Calculations on the Ga_As defect near the Al2O3-on-In0.5Ga0.5As(110) interface (9.1 Å into the In0.5Ga0.5As from interface 2, the lower (110) face of In0.5Ga0.5As against Al2O3, at a site bonded to 2 Ga + 2 In) with HSE06 (remark: one site in one model; this method missed its lab check; includes rebonding) yield an E_T,vert(-1→0) − E_V(In0.5Ga0.5As) of 0.15 eV, a lattice relaxation energy following the vertical -1 → 0 transition of 0.29 eV and a ΔQ (0/-1) of 10.0 amu^½ Å.
Calculations on an As vacancy in the interfacial region of pseudomorphic In0.5Ga0.5As on InP(001) (3.7 Å into the In0.5Ga0.5As from interface 1, at a site bonded to 2 Ga + 2 In) with HSE06 (remark: one site in one model; one charge is only metastable; the defect moves or rebonds away from this site; not converged with the cell's size; this method missed its lab check; includes rebonding) yield an E_T,vert(-2→-3) − E_V(In0.5Ga0.5As) of 1.21 eV, a lattice relaxation energy following the vertical -2 → -3 transition of 0.27 eV, an E_T,vert(-3→-2) − E_V(In0.5Ga0.5As) of 0.71 eV, a lattice relaxation energy following the vertical -3 → -2 transition of 0.23 eV and a ΔQ (-2/-3) of 5.8 amu^½ Å.